When the etch step (*O)2SiF2 + HF(g) + HF(g) → (*O)SiF3 + *OH + HF(g) (HF breaking the Si-O back bond, with a second HF as the proton's relay) on amorphous SiO2 with 4.1 × 10¹⁴ F atoms/cm² (reacting Si: initial d(Si-F) = 1.56, 1.58 Å, d(Si-O) = 1.60, 1.61 Å, 1.61 Å bond broken, 1.45 nm² supercell) is calculated with HSE06-D3(BJ)//r²SCAN+rVV10 with a ωB97M-V cluster correction (remark: not checked against measurements; a lower adsorbed state, with the proton already passed, may exist; one patch of a glass that a learned potential made; one site of one small amorphous model; the surface is metastable, as it has a lower form), the simultaneous adsorption energy of both reactant molecules (below zero when bound) is -0.63 eV.